Calculated properties

With PBEsol + non-self-consistent spin-orbit coupling on rescaled r²SCAN geometries, we obtain for a suspended 0.76 nm diameter [110]-oriented nanowire of PtAl₂ (space group Fm-3m, cubic) (11 atoms per unit cell, composition Al₇Pt₄, T = 300 K, transport along the wire axis) (remark: not checked against measurements; run without spin, though it may be magnetic) a Sharvin conductance of 3.07 G₀, a ballistic conductance per unit cross-sectional area of 0.529 ×10¹⁵ S/m², a ballistic conductance per unit area relative to bulk of 0.617 and a (σ/τ)/(σ/τ)_bulk at equal constant τ of 0.291.
Calculations on a suspended 1.16 nm diameter [110]-oriented nanowire of AuAl₂ (space group Fm-3m, cubic) (25 atoms per unit cell, composition Al₁₆Au₉, T = 300 K, transport along the wire axis) with PBEsol on rescaled r²SCAN geometries (remark: not checked against measurements) yield a Sharvin conductance of 8.93 G₀, a ballistic conductance per unit cross-sectional area of 0.653 ×10¹⁵ S/m², a ballistic conductance per unit area relative to bulk of 0.910 and a (σ/τ)/(σ/τ)_bulk at equal constant τ of 0.599.